## MgLa2Pd2 (space group P4/mbm), neutral Mg vacancy, 30-atom cell
r2SCAN results
density of electronic states g(E) within roughly 0.4 eV on either side of the Fermi level: 0.684 states/eV per atom

## Mo4S4Se3Te (space group P1, triclinic), point defect P_S (site 1 of 4), 1 in 8
MACE-MPA-0+D3(BJ) (machine-learned potential) results
substitutional energy: 1.38 eV

## magnesium mercury telluride (MgHgTe2) (space group I-42d, tetragonal), (110) slab, 6.8 Å film
HISS results
remark: doubtful: it includes the strain energy of another functional's geometry
surface formation energy: 0.28 J/m²

## Au8In intermetallic (space group C2/m, monoclinic)
PET-MAD-S 1.6 (machine-learned potential) results
bulk modulus B_0: 111 GPa

## RhCo2 (space group P4/nmm), (101) surface, 10.0 Å film
PBEsol results
vacuum work function: 4.67 eV

## rubidium mercury bromide (RbHgBr3) (space group C2/m, monoclinic), (001) slab, 20.4 Å film
N12-SX results
E_vac − E_VBM: 6.85 eV

## dihafnium sulfide (Hf2S) (space group P6_3/mmc, hexagonal), point defect Nb_Hf, 1 in 16
r2SCAN results
lattice parameter a: 3.362 Å
c: 11.70 Å
average distance from the dopant site to its 3 nearest neighbors: 2.560 Å
atomic volume change ΔΩ/Ω_0: -0.839 %

## Ca6AgGa5 intermetallic (space group Cmmm, orthorhombic), (010) slab, 23.0 Å film
PBEsol results
density of electronic states g(E) within roughly 0.2 eV on either side of the Fermi level: 0.605 states/eV per atom

## Hf6Zr2C4N (space group C2/m)
BEEF-vdW results
remark: doubtful: the average over energy may be far from the value at the Fermi level itself, and can even change the other way
density of electronic states g(E) within roughly 0.4 eV on either side of the Fermi level: 0.364 states/eV per atom

## Sc2S (space group P4/nmm), (100) surface, 10.8 Å film
PBEsol results
vacuum work function: 3.18 eV

## ZrNiAuAl intermetallic (space group P-6m2, hexagonal)
PBEsol results
density of electronic states g(E) within roughly 0.4 eV on either side of the Fermi level: 0.469 states/eV per atom

## titanium tungsten silicide (Ti2WSi2) (space group P4/mbm, tetragonal), (101) slab, 10.6 Å film
LDA results
density of electronic states g(E) within roughly 0.2 eV on either side of the Fermi level: 0.580 states/eV per atom